Calculated properties

Formula  Space group  Theory  Result
K3Na2In4I9  Immm  HSE06 with spin-orbit coupling  calculated bandgap energy 2.0 eV
La2GaIrO6  P21/c  r2SCAN meta-GGA  cell volume per atom 12 Å³ per atom
Pt8Zn  P-3m1  r2SCAN meta-GGA  modulus of rigidity (G) 67 GPa; modulus of elasticity in tension 185 GPa
(20-23)-oriented TiMoC2 surface  P63/mmc  r2SCAN meta-GGA  surface energy 3.0 J m-2